Calculated properties

compound  system  functional  remark  net Mo gain per ALD cycle at a substrate temperature of 100 °C [atoms/nm²]  net Mo gain per ALD cycle at a substrate temperature of 200 °C [atoms/nm²]  net Mo gain per ALD cycle at a substrate temperature of 300 °C [atoms/nm²]
thermal ALD cycle Mo(CH2CHCHCH2)3/purge/O2/purge/NH3/purge for Mo growth on Mo(110)  doses: 10 Pa for 2 s then 100 Pa for 10 s then 100 Pa for 10 s, with 5 s purges  a mean-field microkinetic model on rev-vdW-DF2 (worse than guessing on published processes)  this model missed its lab check; depends on steps whose barriers are unknown; the precursor already loosens a ligand as it lands; the model has no sink for the precursor's carbon, so any that stays limits growth; saturation is unsure, as dense layers rebuild the surface; no growth of Mo, with solid MoO2 favoured; that may be false, as this functional puts deposition too far uphill  0.00  0.00  0.00